a-InGaZnO4, O atom (neighbours Ga at 1.85 Å (which has 4 O), Zn at 1.89 Å (3 O), Zn at 1.98 Å (4 O); 3.93 Å from the defect) at an O vacancy (charge +2; the missing O was bonded to 2 Ga and 1 Zn; nearest metals Zn at 1.8 Å, Ga at 2.2 Å, Ga at 2.3 Å, Zn at 2.9 Å and Zn at 3.4 Å) / LAK on r²SCAN geometries (remark: such values missed their lab check; a learned potential made the glass) / ¹⁷O quadrupole coupling C_Q (eQV_zz/h) 4.89 MHz / quadrupolar asymmetry parameter ηQ 0.25